When a v_Sb⁰ center (site 1 of 5) in orthorhombic In3Al3AsSb5 in No. 25 (24-atom cell, from the pure elements) is calculated with DFT (r2SCAN), the formation energy is 3.02 eV.
When a Te_Mn⁰ center (next to 6 Te) in trigonal Mn3SeTe2 in No. 164 (24-atom cell, from the pure elements) is calculated with PET-OMat-S (machine-learned potential), the formation energy is 1.03 eV.
We ran PET-OMat-S (machine-learned potential) on a neutral Mo vacancy (site 2 of 2) in TiMo2TaS8 in Pmm2 (24-atom cell, from the pure elements) (remark: doubtful: it includes the strain energy of another functional's geometry) and found that its formation energy is 5.71 eV.
We ran DFT (PBE) on a (100)-oriented orthorhombic ordered PtGe0.5Si0.5 surface in No. 31 (5.5 Å film) and found that its surface energy is 1.23 J/m2.
We ran SevenNet-0 (machine-learned potential) on a (100)-oriented tetragonal SnSi2Ge3 surface in No. 119 (8.1 Å film, hydrogen-capped) and found that its surface energy relative to the bulk and H2 molecules is 0.123 J/m².
We ran DFT (PBE) on tetragonal PbSi2Ge3 in No. 119 and found that its elastic constant C44 is 40.97 GPa.
When a P_Se center (site 4 of 4) in trigonal Hf2ZrSe4Te2 in No. 156 (1 in 16) is calculated with DFT (LDA), the density of states within about 0.4 eV of the Fermi level is 0.224 states/eV per atom.
When a W_Mo⁰ center in a sheet of ordered W0.5Mo0.5S2 (36-atom cell) is calculated with DFT (PBE), the height between the outermost atoms is 3.140 Å, the mean outward shift of the defect site's first shell of neighbours is 0.000 Å and the largest shift of a host atom is 0.006 Å.
When orthorhombic BaSrCoMnO5 in No. 47 is calculated with DFT (PBE), the net magnetic moment is 0.65 μB/atom.
We ran DFT (r2SCAN) on the (010) surface of Ta2NbN3 in Amm2 (4.4 Å film) and found that its work function is 4.17 eV.
We ran DFT (PBE) on a neutral Sc vacancy (site 2 of 2) in Sc3Al2N5 in R-3m (40-atom cell, from the pure elements) and found that its formation energy is 8.95 eV.
We ran DFT (PBEsol) on trigonal Ti3Co3GeSi2 in No. 157 (remark: doubtful: the average over energy may be far from the value at the Fermi level itself, and can even change the other way) and found that its density of states within about 0.4 eV of the Fermi level is 0.722 states/eV per atom.